At the scalar-relativistic ωB97M-V level, an isolated pair of neutral Na and Ni atoms (lowest electronic state found, head-on collision, by centre-of-mass energy) (remark: not checked against measurements) shows a r_min at 1000 eV of 0.4212 Å and a r_min at 3000 eV of 0.2776 Å.
According to scalar-relativistic MP2, a single gas-phase pair of neutral Sc and Kr atoms (lowest electronic state found, head-on collision, by centre-of-mass energy) (remark: not checked against measurements) has a r_min at 1 eV of 2.418 Å, a r_min at 3 eV of 2.077 Å, a r_min at 10 eV of 1.730 Å, a r_min at 30 eV of 1.411 Å, a r_min at 100 eV of 1.078 Å and a r_min at 300 eV of 0.808 Å.
According to scalar-relativistic ωB97M-V, a single gas-phase pair of neutral Ba and Pb atoms (lowest electronic state found, head-on collision, by centre-of-mass energy) (remark: not checked against measurements) has a r_min at 300 eV of 1.062 Å, a r_min at 1000 eV of 0.794 Å and a r_min at 3000 eV of 0.582 Å.
According to scalar-relativistic MP2, an isolated pair of neutral B and Ni atoms (lowest electronic state found, head-on collision, by centre-of-mass energy) (remark: not checked against measurements; far from CCSD(T), as second order isn't enough) has a r_min at 1 eV of 1.198 Å, a r_min at 3 eV of 1.139 Å and a r_min at 10 eV of 1.022 Å.